First-principles data

When a (100)-oriented surface of Al$_2$GaAs$_3$ (I-4m2) (10.0 Å film) is calculated with DFT (PBE), the E$_{vac}$ − E$_{VBM}$ is 5.18 eV.
When a 2D form of boron arsenide (P6$_3$/mmc) (3 layers) is calculated with DFT-LDA, the electron affinity is 5.01 eV.
We ran DFT-LDA on Ti$_4$CN$_3$ (Pm-3m) and found that its electronic DOS in a window of about ±0.4 eV centered on the Fermi energy is 0.339 states/eV per atom, its G$_H$ is 232.5 GPa, its aggregate Young's modulus Y (VRH) is 560.8 GPa, its mixing enthalpy with respect to Fm-3m TiN and Fm-3m TiC is -28.40 meV per atom, its ν$_{VRH}$ is 0.206 and its longitudinal wave velocity of the polycrystalline aggregate is 10.65 km s⁻¹.
We ran PBE+rVV10L on the neutral V$_{\mathrm{In}}$ defect in InAl$_2$As$_3$ (P3m1) (24-atom cell, from the pure elements) (remark: doubtful: it includes the strain energy of another functional's geometry) and found that its formation energy E$_f$ is 2.02 eV.
We ran DFT (PBE) on a (11-20)-oriented surface of CaTiO$_2$Te (P3m1) (3.7 Å film) and found that its electron affinity is 3.10 eV.
When a (11-20)-oriented surface of In$_2$Ga$_2$AlAs$_5$ (R3m) (6.2 Å film) is calculated with DFT (PBEsol), the avg. NN distance r$_{NN}$ is 2.480 Å, the z$_{max}$ − z$_{min}$ of the slab's atomic positions is 4.841 Å and the shortest interatomic distance is 2.427 Å.
We ran DFT (PBE) on a vanadium-for-Mo substitution in molybdenum disilicide (Fmmm) (under +0.75% of biaxial strain in the (110) plane, 1 in 9) and found that its unit-cell parameter a is 4.522 Å, its cell parameter along the b axis is 4.582 Å, its unit-cell parameter c is 7.928 Å, its average of the 10 shortest interatomic distances from the doping site is 2.607 Å and its volumetric strain based on volume per atom is -0.308 %.
When Sb substituting for Se in MgHgSeTe (R3m) (1 in 7) is calculated with DFT (PBEsol), the calculated width of the largest electronic gap close to E$_F$ is 0.348 eV and the calculated HOMO-LUMO energy gap ΔE$_{HL}$ is 0.000 eV.
When NaLiTaNbO$_6$ (R3) is calculated with DFT (PBEsol), the static ε$_r$ is 17.8.
We ran r2SCAN meta-GGA on the Al$_{\mathrm{Cu}}$ defect in BaCu$_2$As$_2$ (I4/mmm) (1 in 10) and found that its ΔE$_{sub}$ is -0.84 eV.
When Al$_5$InAs$_3$P$_3$ (P1) is calculated with MACE-MPA-0+D3(BJ) (machine-learned potential), the E$_f$ is -0.44 eV/atom.
When a (11-20)-oriented surface of GaAlNP (P3m1) (5.3 Å film) is calculated with DFT (PBE), the electron affinity is 4.33 eV.